Simulation summary

Within r2SCAN+rVV10, a neutral vacant tellurium site in orthorhombic BiSc$_3$Te$_2$ (space group #71) (μ_Te at the Te-rich limit) is found to have a defect formation enthalpy ΔH$_f$ of 3.36 eV.
Within the study of a defect (r2SCAN, against HSE06's band edges), silicon-site palladium in HP3-SiS$_2$ is found to have an E$_{form}$ (mid-gap Fermi level, growth conditions favoring the defect) of 2.05 eV.
Within r2SCAN+U+rVV10, trigonal Ni$_3$O(OH)$_4$ (10$\bar{1}$0) (space group #164) is found to have a γ$_{surf}$ of 0.97 J m⁻².
orthorhombic Mo$_{12}$NiSi$_3$ (2 1 2) (space group #47) was studied in r²SCAN (remark: on (212), with the saddle 0.64 eV below the gas), where its E$_a$(NH$_3$(g) dissociative adsorption, r2SCAN) equals 0.00 eV.
Within r2SCAN+rVV10, monoclinic Bi$_2$HgSe$_4$ (space group #12) is found to have a density of 7.81 g/cm³, an energy relative to competing phases of -6 meV/atom and a cohesive energy per atom of 2.77 eV atom⁻¹.
Within r2SCAN+rVV10, half-Heusler ThNiSn (1 0 0) (spin polarisation off) is found to have a work function Φ of 3.68 eV.
Na on Zn's site in Zn2SiO4 (space group Pbca) was studied in r2SCAN, against HSE06's band edges, where its acceptor charge transition level referenced to the VBM equals 1.31 eV and its deepest defect level measured from the nearest band edge equals 1.31 eV.
A phosphorus interstitial defect in tetragonal AgCu$_2$SbTe$_4$ (space group #121) was studied in r2SCAN+rVV10, where its V(host + one P atom) − V(host) equals 14.5 Å3 and its change in total magnetic moment of the cell on adding one P atom equals 0.00 μB.